Computed values

compound & symmetry & case & functional & remark & result \\
\hline
hydroxylated monoclinic ZrO2(-111), with 4.5 bridging OH per nm² & - & surface Zr atom (bonded to 6 O, and to N of the adsorbate; 1.5 Å below the adsorbate-free surface's top heavy atom) beside intact adsorbed SiMe3(NMe2), coverage 0.75 per nm² & r2SCAN on r2SCAN+rVV10 geometries & a bond of the surface opens & Bader charge of Zr (ground state) 2.65 e; Bader charge of Zr (with the core hole, counting its charge) 2.68 e \\
4-atom Ir cluster on bare β-Si$_{3}$N$_{4}$(0001) & - & without surface reaction & r2SCAN+rVV10 & this method missed its lab check; its magnetic state differs between methods; the surface is metastable, as it has a lower form & energy of the heaped or upright form less the flat-lying form 0.01 eV \\
quartz (SiO$_{2}$) & No. 154 & Si$_{\mathrm{i}}$ center, charge +3, spin 1/2, about C1 symmetry, nucleus: O with 3 Si at 1.71 to 1.77 Å, 1.77 Å from the atom with the most spin & r2SCAN on HSE06 geometries & this charge is never the stable one & quadrupole coupling eQVzz/h of ¹⁷O 5.70 MHz; net spin on the atom (in its Voronoi cell) 0.066 electrons \\
gaseous SbH3 & - & name: antimony trihydride & ωB97M-V//ωB97X-D3(BJ) & not checked against measurements; the ion is at best metastable & adiabatic electron affinity -0.66 eV; anion vertical detachment energy 0.55 eV \\
gaseous MoCl4⁻ & - & quartet, anion of: molybdenum tetrachloride & PBE0-D3(BJ)//ωB97X-D3(BJ) & the doublet is spin-contaminated, so the true gap may differ much & electronic energy of the doublet relative to the quartet 0.48 eV \\
a-In–Ga–Zn–O with cation ratio In:Ga:Zn = 1:2:1 & - & In atom (bonded to 6 O; 3.81 Å from the defect) at an O vacancy holding one H (charge +1; as H on metal; the missing O was bonded to 1 In, 2 Ga and 1 Zn; nearest metals Ga at 1.8 Å, In at 2.0 Å, Ga at 2.5 Å, Zn at 2.6 Å and Ga at 3.7 Å) & r2SCAN & not checked against measurements; a learned potential made the glass; without the cell's charged background, about 0.2 eV higher per unit of positive charge; with the core hole its sign may differ & initial-state In 1s binding-energy shift (relative to its element's mean in the defect-free film) -0.34 eV; initial-state In 1s binding-energy shift (relative to the same atom without the defect) 0.06 eV \\
diamond cubic Si & - & Y$_{\mathrm{Si}}$ center, charge 0, spin 1/2, about C1 symmetry, nucleus: Si with 4 Si at 2.36 to 2.37 Å, 3.07 Å from the atom with the most spin, mean of 2 alike & DD-PBE0 on HSE06 geometries & sensitive to the k-mesh & net spin on the atom (in its Voronoi cell) 0.023 electrons \\
CF$_{2}$C(O)O* dissociation to CFC(O)O* + F* at the (211) surface of rhodium & - & - & rev-vdW-DF2 & not checked against measurements & reaction energy (each species adsorbed separately) -0.63 eV \\
θ-Al$_{2}$O$_{3}$ & - & (V$_{\mathrm{Al}}$–V$_{\mathrm{O}}$) defect complex, charge +2, spin 3/2, on the Al site with 4 O at a mean 1.77 Å and the O site with 3 Al at a mean 1.83 Å, about Cs symmetry, nucleus: Al with 4 O at 1.75 to 1.80 Å, 3.39 Å from the atom with the most spin, mean of 2 alike & HSE06 & the ground state is unsure; the isotropic part lacks core polarization & isotropic ²⁷Al hyperfine coupling a -5.06 MHz; axial ²⁷Al hyperfine coupling b (A∥ = a + 2b) 0.27 MHz \\
amorphous InGaZnO4 of low density (4.75 g/cm³) & - & O atom (bonded to 1 Ga and 2 Zn; to 1 In, 1 Ga and 2 Zn without the defect; 3.35 Å from the defect) at interstitial H (charge -1; as a hydroxyl; nearest metals Zn at 2.4 Å, In at 2.7 Å, In at 2.8 Å, Zn at 2.9 Å and In at 2.9 Å) & LAK on r2SCAN geometries & such values missed their lab check; a learned potential made the glass; metals trap two of the electrons, and in HSE06 such forms are almost never as stable as charge +1; includes a lasting rearrangement of the glass; the sign means little, as η is near 1 & quadrupole coupling C_Q of ¹⁷O -3.88 MHz \\
Cu & No. 225 & S adatom on the (111) surface, surface: vicinal (332) (unreconstructed), step: B (close-packed, triangular microfacet), terrace width: 11.7 Å, coverage: 1 S/7.6 Å of step, site: mid-terrace hcp hollow, coordination: 3 Cu_terrace & r2SCAN+rVV10 on rescaled PBEsol geometries & not checked against measurements & energy relative to its best terrace site 0.03 eV \\
the aqueous equilibrium [CdCl(H2O)5]⁺ + Cl⁻ ⇌ [CdCl2(H2O)4] + H2O & - & - & ωB97M-V/C-PCM//B3LYP-D4 with no outer waters & the same calculation in ωB97M-V/SMD missed its lab check & log10 of the binding constant at 25 °C 7.5 \\